Computed values

## tetragonal BeSr<sub>2</sub>Si<sub>2</sub>O<sub>7</sub> in P-42<sub>1</sub>m, #113, (201) surface plane, against: Si
band alignment in DD-RSH-CAM (as a correction to r2SCAN) results
remark: about 0.9 eV less on a face of like energy
limiting barrier from silicon by DD-RSH-CAM: 3.92 eV